Computed values

r²SCAN gives Ca2CuNbO6 in P21/c a formation energy with respect to competing phases of 57 meV per atom.
r²SCAN+rVV10 gives Ta10As3Se2 in Cmme (remark: with spin-orbit coupling) a formation energy with respect to competing phases of 53 meV per atom.
r²SCAN predicts that LiCa4B3N6 in Im-3m has a formation energy with respect to competing phases of -41 meV per atom.
r²SCAN+rVV10 predicts that Gd2IrTe in Pnma (remark: with spin-orbit coupling) has a formation energy with respect to competing phases of 31 meV per atom.
r²SCAN+rVV10 predicts that MoRe16OsAs42 in Cm has a formation energy with respect to competing phases of 28 meV per atom and a D(EF) of 0.23 per eV per atom.
r²SCAN gives W24Mo3TcGeAs in P4mm a formation energy with respect to competing phases of 36 meV per atom.
r²SCAN gives Cs2BeTiS4 in Fddd a formation energy with respect to competing phases of -11 meV per atom.
r²SCAN+rVV10 gives BeZrTe in Cmcm a formation energy with respect to competing phases of 11 meV per atom and a D(EF) of 0.21 per eV per atom.